{"formula": "C14 Nb2Co3Si", "xc": "DFT-r2SCAN", "crystallographic density Dx [g cm⁻³]": 8.60, "formation energy with respect to competing phases [meV/atom]": 33, "cohesive energy per atom [eV atom⁻¹]": 5.64, "electronic DOS g(EF) [per eV per atom]": 0.98}
{"formula": "defect chalcopyrite ZnGa2Te4(101) slab", "xc": "r2SCAN+rVV10", "surface energy per unit area [J m⁻²]": 0.5}
{"formula": "AlSiCN", "sg": "P3m1", "xc": "the Wannier-Mott model (on r2SCAN's masses and permittivity)", "remark": "by the Wannier-Mott model", "calculated Eb of the optical-gap exciton [eV]": 0.11}
{"formula": "Er2Fe2Ge2C", "sg": "C2/m", "xc": "r2SCAN+DMFT at 600 K with a fixed double counting", "remark": "4f levels left out; 4f moments left out", "DMFT magnetic-ion character of the band-edge states (lesser of the two edge values, 0 if there is no gap or a broad band defines it) [%]": 0.00, "mean long-time local moment on iron in dynamical mean-field theory [μ_B]": 0.33}